At the DFT-r2SCAN level, V2AlC (P63/mmc) (MAX-phase structure, in shear on (0001) along [2-1-10], other stresses relaxed) shows an interatomic distance of the most elongated V-Al neighbor pair at 0% applied shear strain of 2.723 angstrom, an interatomic distance of the most elongated V-Al neighbor pair at 1.4% applied shear strain of 2.743 angstrom, an interatomic distance of the most elongated V-Al neighbor pair at 3.5% applied shear strain of 2.779 angstrom, an interatomic distance of the most elongated V-Al neighbor pair at 7% applied shear strain of 2.847 angstrom, an interatomic distance of the most elongated V-Al neighbor pair at 10.5% applied shear strain of 2.931 angstrom and an interatomic distance of the most elongated V-Al neighbor pair at 12.2% applied shear strain of 2.979 angstrom.